Computed values

Compound, Symmetry, System, Method, Result
SnFBr, C2/m, at a pressure of 4 GPa, r²SCAN+rVV10, volume 19.7 Å³ per atom
NiPt2CoSi2, R3m, -, GGA-PBEsol, elastic constant C33 213.5 GPa; elastic constant C44 89.86 GPa; Poisson's ratio (Hill average) 0.347; longitudinal speed of sound in a polycrystal 5.120 km/s; transverse speed of sound in a polycrystal 2.481 km/s; elastic Debye temperature 349.0 K